Q: What does rev-vdW-DF2 give for Sn on the As site (Sn_As) in rhombohedral Rb4PtAs2 (R-3m, no. 166) (1 of 8 replaced) (remark: doubtful: it includes the strain energy of another functional's geometry)?
A: The ΔE_sub is 1.00 eV.

Task: estimate the DFT-PBEsol result for Mg on the Cu site (Mg_Cu) in stannite-type Cu2ZnGeTe4 (1 of 8 replaced).
Answer: ΔE_sub -0.86 eV

Q: What does DFT-r2SCAN give for Te on the At site (Te_At) (site 1 of 4) in monoclinic CdAt3 (C2, no. 5) (1 of 24 replaced)?
A: The ΔE_sub is 1.56 eV.

Task: estimate the optPBE-vdW result for Ag on the Mn site (Ag_Mn) (7-fold site) in orthorhombic manganese monoselenide (MnSe) (Pmm2, no. 25) (1 of 12 replaced) (remark: doubtful: it includes the strain energy of another functional's geometry).
Answer: ΔE_sub 0.61 eV

Task: estimate the optB88-vdW result for Au on the Ge site (Au_Ge) in tetragonal molybdenum digermanide (1 of 18 replaced) (remark: doubtful: it includes the strain energy of another functional's geometry).
Answer: ΔE_sub 1.23 eV

Q: What does MACE-MPA-0 (machine-learned potential) give for Mo on the Al site (Mo_Al) in D0c Pt3Al (1 of 8 replaced) (remark: doubtful)?
A: The ΔE_sub is 1.63 eV.

Task: estimate the DFT-PBEsol result for Ga on the Si site (Ga_Si) in tetragonal Zr2MoSi2 (P4/mbm, no. 127) (1 of 12 replaced).
Answer: ΔE_sub 0.83 eV

Q: What does DFT-PBEsol give for C substituting for As in Fr3Cu3As2 (R-3m) (1 in 8)?
A: The ΔE_sub is 3.50 eV.

Task: estimate the PET-OMAD-S (machine-learned potential) result for In on the Si site (In_Si) in tetragonal BeAg2SiS4 (I-4, no. 82) (1 of 5 replaced).
Answer: ΔE_sub 0.97 eV

Q: What does BEEF-vdW give for Pb on the Si site (Pb_Si) (next to 4 C) in tetragonal Sn2Si3C2Ge3 (I-4m2, no. 119) (1 of 15 replaced) (remark: doubtful: it includes the strain energy of another functional's geometry)?
A: The ΔE_sub is -0.25 eV.

Task: estimate the TM result for Bi on the Sb site (Bi_Sb) (site 6 of 8) in monoclinic ordered In0.75Al0.25Sb (Cm, no. 8) (1 of 16 replaced) (remark: doubtful: it includes the strain energy of another functional's geometry).
Answer: ΔE_sub 0.40 eV

Q: What does PET-OMAD-S (machine-learned potential) give for Ga on the Si site (Ga_Si) (9-fold site) in hexagonal BaRh6Si4 (P-6m2, no. 187) (1 of 12 replaced)?
A: The ΔE_sub is 1.39 eV.